{"compound": "La2NHTe", "space_group": "No. 119", "method": "r²SCAN", "distance to the convex hull [meV/atom]": 0.0, "atomisation energy per atom [eV/atom]": 5.04, "density [g/cc]": 6.34, "formation energy E_f calculated with spin–orbit coupling (SOC) [eV/atom]": -1.591}
{"compound": "SrY2Si3O10", "space_group": "P21/m", "method": "r²SCAN", "single-crystal elastic constant C44 [GPa]": 30.3, "single-crystal elastic constant C55 [GPa]": 55.6, "single-crystal elastic constant C66 [GPa]": 19.8, "single-crystal elastic constant C15 [GPa]": 8.0, "single-crystal elastic constant C25 [GPa]": 21.9, "single-crystal elastic constant C35 [GPa]": -12.6}
{"compound": "HfFeRhSn", "space_group": "No. 216", "method": "r²SCAN", "K0 [GPa]": 167}
{"compound": "KAu3Te2", "space_group": "P-3m1", "method": "r²SCAN+rVV10 shifted to the HSE06 gap", "ordinary refractive index at 589 nm": 3.74, "refractive index for 589 nm light polarised parallel to the c-axis": 3.29}
{"compound": "CuAu-ordered InGaP2", "space_group": "P-4m2", "method": "r²SCAN", "3p-projected electron count per P site in the occupied bands": 3.8, "mean energy of the filled phosphorus 3p states measured from the valence band edge [eV]": -2.84}
{"compound": "gallium(III) phosphite", "space_group": "No. 176", "method": "r²SCAN", "energy separation between the two highest valence bands [eV]": 0.00}
{"compound": "ordered Ba0.5Sr0.5Si2", "space_group": "No. 62", "method": "r²SCAN", "energy separation between the two highest valence bands [eV]": 0.02}
{"compound": "Ti2NbCu2Zn2", "space_group": "C2/m", "method": "r²SCAN", "Bader volume averaged over Ti sites [Å³]": 11.2, "Bader volume averaged over Nb sites [Å³]": 17.6, "Bader volume averaged over Cu sites [Å³]": 15.1, "Bader volume averaged over Zn sites [Å³]": 15.8}